DFT results

formula; symmetry; system; method; calculated smallest direct gap [eV]; measured
Sb2SeTe2; -; isolated sheet, -0.5% in-plane biaxial strain; DFT-PBE; 0.937; -
rutile MgF2; P42/mnm; -; GW (G0W0@PBEsol); 11.51; band gap = 12.0 eV
B2AsSb; R3m; -; GLLB-SC; 1.615; -
PbNb2O6; R3; (0001) in-plane biaxial strain of +0.5%; HSE06@PBE; 4.577; -